| Compound | Space group | Case | Theory | Remark | Result |
|---|---|---|---|---|---|
| amorphous In-Ga-Zn oxide (In:Ga:Zn = 3:1:2) | - | O atom (neighbours Ga at 1.83 Å (which has 5 O), Zn at 1.90 Å (4 O), In at 2.12 Å (6 O)), defect-free, quenched sample 4, 1 eV broadening, energy scale calibrated to ZnO's measured peak | LAK with a full core hole on r2SCAN geometries | such values missed their lab check; a learned potential made the glass | O K-edge XANES onset energy at σ = 0.25 Mb 532.01 eV; centre of gravity of the oxygen K-edge X-ray absorption spectrum over 528–548 eV 538.84 eV; O K-edge XANES peak energy (peak 1 of 4) 533.9 eV; hν at the 2nd of 4 O K-edge absorption maxima 539.7 eV; O K-edge absorption peak energy (3rd of 4 peaks) 543.8 eV; E_peak (O K-edge XAS, peak 4 of 4) 545.8 eV |
| InF3(01-12) slab | - | reaction In(HCOO)2* + F* → In vacancy + InF(HCOO)2(g) at a top In atom (originally bonded to 6 F), cell area 1.17 nm² | RPBE//r2SCAN+rVV10 | not checked against measurements; a state may be metastable | energy cost of releasing the etch product from the surface into the gas phase 2.53 eV |
| methylated amorphous SiO2 with 2.8 × 10¹⁴ Si-CH3/cm² and 1.4 × 10¹⁴ OH/cm² (SiOCH model) | - | reaction C8H18O3P* + H2 → OctPO3H2 + H* at a full inhibitor layer of octylphosphonic acid (bound by OctPO3H2 + OH* → PC8H18O3* + H2O; 0.7 per nm²), 10 Pa gas pressure, 1.45 nm² cell | transition-state theory on ωB97M-V//r2SCAN+rVV10 | r2SCAN+rVV10 missed its lab check on layers' densities and losses; one patch of a glass that a learned potential made; the slab may have a lower form | log10 k in s⁻¹ for the product desorption step at 250 °C 12.5 |
| a-InGaZnO4 cooled at a rate of 3 × 10¹² K/s | - | O atom (of a hydroxyl; neighbours In at 2.22 Å (which has 6 O), In at 2.25 Å (6 O), Zn at 2.32 Å (5 O); H at 0.976 Å; 0.98 Å from the defect) at interstitial H (charge +1; as a hydroxyl; nearest metals Zn at 2.3 Å, In at 2.7 Å, In at 2.7 Å, In at 2.8 Å and Zn at 3.0 Å) | r2SCAN | such values missed their lab check; a learned potential made the glass | ¹⁷O QCC (C_Q) -5.57 MHz; η (EFG) 0.25 |
| Si–O bond scission by H3PO4 in water for the SiH3–OSiH3 cluster model of hydrogen silsesquioxane (HSQ) | - | 1 M etchant, +3 explicit H2O, direct reaction, no adduct formed | PBE0-D3(BJ)/SMD//B3LYP-D4 | this method missed its lab check | Gibbs free energy of the reactant complex relative to the separated reactants at 25 °C 30.0 kJ/mol; Gibbs energy at 25 °C of the activated complex (forming Si···O, breaking Si···O, transfer of 3 H) minus that of the isolated reactants 55.7 kJ/mol; free energy of the product complex with respect to the isolated reactants at 25 °C 18.7 kJ/mol |
| isolated neutral Li–W diatomic system | - | lowest electronic state found, relative to the separated-atom limit | scalar-relativistic ωB97M-V | not checked against measurements | interaction energy ΔE_int at 0.4 Å 696.5 eV; interaction energy ΔE_int at 0.45 Å 499.6 eV; interaction energy ΔE_int at 0.5 Å 365.0 eV; interaction energy ΔE_int at 0.6 Å 205.6 eV |
| SnF4(001) slab | - | reaction Sn* + 4 F* + SiCl4(g) → Sn vacancy + SnF3Cl(g) + SiFCl3(g) at a top Sn atom (originally bonded to 6 F), cell area 1.65 nm² | rev-vdW-DF2//r2SCAN+rVV10 | r2SCAN+rVV10 missed its lab check on which materials etch | overall ΔE per removed atom 2.38 eV |
| wurtzite AlN with Sr on 12.5% of the cation sites and Si on 12.5% of the cation sites | - | stress-free, one quasi-random Al36Sr6Si6N48 cell, single domain | LDA | the same calculation in r2SCAN+rVV10 missed its lab check | piezoelectric charge constant d33 5.5 pm/V; piezoelectric charge constant d31 -2.4 pm/V; piezoelectric charge constant d15 -4.8 pm/V; clamped-film piezoelectric coefficient d33,f along c 3.87 pm/V |
| gaseous FeBr2(CO)4⁺ | - | doublet, cation of: dibromotetracarbonyliron | ωB97X-D3(BJ) | - | lowest net spin Nα − Nβ on one CO ligand (Hirshfeld partitioning) 0.00; highest CO ligand spin population (Hirshfeld) 0.01 |
| the gas-phase dissociative electron attachment e⁻ + HC3N → NCC⁻ + CH | - | parent molecule: cyanoacetylene | PBE0-D3(BJ)//ωB97X-D3(BJ) | not checked against measurements | thermochemical threshold at 0 K 6.35 eV |
| monoclinic Ga2O3 | - | substitutional C impurity at the O site (C_O), O site in a shell of 3 Ga, mean radius 1.87 Å, charge states +5 and +4 with net moments of 1 μB and 0 μB respectively | r2SCAN | it has rearranged away from the named sites; the same atoms are lower as another defect; an unsure charge correction; one charge would lose its carrier to a band; such values missed their lab check | reorganisation energy λ for q = +4, starting at the q = +5 equilibrium geometry 2.10 eV |
| gas-phase dissociative ionization e⁻ + AlMe2(NHMe) → AlMe2⁺ + NHMe + 2 e⁻ | - | - | r2SCAN-D4//ωB97X-D3(BJ) | not checked against measurements | thermochemical threshold at 0 K 10.33 eV |
| Co(CO)2(NO) + NH3 dissociation channel of the isolated Co(CO)2(NO)(NH3) molecule | - | - | B2GP-PLYP-D3(BJ)//ωB97X-D3(BJ) | not checked against measurements | 0 K bond dissociation energy 1.04 eV |
| cubic BAs | F-43m | substitutional zinc impurity at the boron site, charge state -1 | PBEsol | - | diagonal element of the isotropic on-site force-constant matrix of Zn 14.5 eV/Å² |
| reaction Ir(C2H4)2Cp(g) + 41/4 O2(g) → Ir(s) + 9 CO2(g) + 4 H2(g) + 5/2 H2O(g) | - | - | optB88-vdW//rev-vdW-DF2 | this method missed its lab check, putting depositions too far uphill | reaction energy (electronic) -42.80 eV; free energy of reaction, ΔGr, at 200 °C and a partial pressure of 1 bar for each gas -45.41 eV; free energy of reaction, ΔGr, at 300 °C and a partial pressure of 1 bar for each gas -45.87 eV; free energy of reaction, ΔGr, at 400 °C and a partial pressure of 1 bar for each gas -46.34 eV |
| bixbyite-structure In2O3(111) surface hydroxylated with 3.4 bridge-bonded OH per nm² | - | reaction OH* + MeSO3H → O3SMe* + H2O (surface group's replacement), surface supercell of 1.78 nm² | r2SCAN+rVV10 | the product isn't quite the equation's | In–O distance for the bond formed in the reaction, in the product 2.32 Å |
| Al surface vacancy on C15 Al2Lu(111) (Al-terminated) | - | most stable bulk-truncated termination | RPBE | the same calculation in r2SCAN missed its lab check on pure metals' adatoms | migration energy 0.67 eV; ΔEf + ΔEm for diffusive transport, stoichiometric crystal at 300 °C 1.58 eV |
| Si-terminated hexagonal MoSi2(10-11) with one Mo atom 1.7 Å below the surface replaced by Al | - | off-site relaxation of Al | r2SCAN+rVV10 on rescaled rev-vdW-DF2 geometries | the same calculation in rev-vdW-DF2 missed its lab check on pure metals | E_sub (Al replacing Mo, solid Al and Mo as references) 1.84 eV; segregation energy relative to the equivalent site 4.6 Å below the surface (negative if this site is favored) -1.26 eV |
| bare (111) surface of Cu2O | - | ordered monolayer of the thiol C6HF5S (R-SH → RS* + H*, R = pentafluorophenyl, H* on a surface anion), 2-molecule cell, 3.23 molecules/nm² | BEEF-vdW on rev-vdW-DF2 geometries | not checked against measurements; a non-stoichiometric surface may be more stable; the molecules pull a cation off the surface, and may etch it | reaction energy per molecule relative to the uncoated surface and gas-phase molecules (negative = favorable) -1.89 eV |
| a-Al2O3 (7.2 OH/nm²) | - | reaction MoOF4 → MoOF3* + F* at a full inhibitor layer of aniline (bound by aniline + OH* → C6H6N* + H2O; 4.5 per nm²), supercell area of 1.11 nm² | r2SCAN+rVV10 | not checked against measurements; from a constrained structure, not a true saddle; one patch of a glass that a learned potential made; the slab has a lower form; the top may be a constrained point on the way into the layer | transition-state energy relative to the separated reactants 0.57 eV; change in transition-state energy on inhibition, inhibited minus uninhibited, most favourable site on each surface 1.26 eV |
| a-HfO2 (6.7 OH/nm²) | - | reaction O-H* + Ru(tmm)(CO)3 → O-Ru(CO)3(tmm·H)* (Ru(tmm)(CO)3 = tricarbonyl(trimethylenemethane)ruthenium) at a full inhibitor layer of aniline (bound by aniline + OH* → C6H6N* + H2O; 4.2 per nm²), supercell area of 1.19 nm² | optB88-vdW//r2SCAN+rVV10 | not checked against measurements; from a constrained structure, not a true saddle; one patch of a glass that a learned potential made | transition-state energy relative to the separated reactants 3.82 eV; activation barrier from the adsorbed state 4.45 eV; change in transition-state energy on inhibition, inhibited minus uninhibited, most favourable site on each surface 3.57 eV |
| TaF5 + SiH(CH3)3 → TaHF4 + SiF(CH3)3 ligand-exchange transition state in the gas phase | - | singlet PES | ωB97X-D3(BJ) | - | magnitude of the imaginary wavenumber 193 1/cm; d(Ta–Si) of the additional bond between the reactants 3.10 Å; MBO of the extra Ta–Si bond between the two reactants 0.15; Σq_Hirshfeld (atoms of reactant 1) -0.12 e |
| periclase (MgO) | - | substitutional F impurity at the O site next to a substitutional B impurity at the Mg site (F_O–B_Mg), global-minimum configuration found for each charge state | HSE06 | the supercell may bias an open shell's anisotropy; not checked against measurements | minimum dE_f/dε over defect orientations for biaxial tensile strain in the (001) plane, q = +1, EF at the VBM -74 meV/%; upper bound over defect orientations of the formation energy change per unit tensile biaxial strain in the (001) plane, charge +1, Fermi level at VBM -28 meV/%; strain derivative of the defect formation energy for uniaxial stress along [110] (tensile strain positive), charge state +1, EF at the VBM, minimum over defect orientations -68 meV/%; strain coefficient of the formation energy (tension positive) for uniaxial loading along [110] with free lateral relaxation, most positive over orientations, charge +1, Fermi level at EV 15 meV/% |
| Ta | Im-3m, #229 | interstitial H (H_i), energetically preferred site, H with 4 neighboring Ta, referenced to H2 gas | r2SCAN+rVV10 on rescaled r2SCAN geometries | - | heat of solution without zero-point correction -0.52 eV; heat of solution with the ZPE correction calculated in r2SCAN -0.41 eV |